Computed values

Q: What does r2SCAN+rVV10 give for Pb2SeTe [P21/m]?
A: The average of the 3 shortest interatomic distances from the Pb site is 3.106 Å.

Q: What does DFT (PBEsol) give for MgPbGe2N4 [No. 8]?
A: The average of the 3 shortest interatomic distances from the Pb site is 2.358 Å.